First-principles data

Q: What does RPBE at r²SCAN's lattice give for the tantalum–carbon complex (Ta(Hf)–C(O)) in ordered Hf0.5Zr0.5O2 [Pc] (polar orthorhombic phase, alternating Hf and Zr (001) planes, -3 charge state, 4-fold coordinated O site, C1 symmetry)?
A: The bond length C-Ta (at the defect) is 1.989 Å.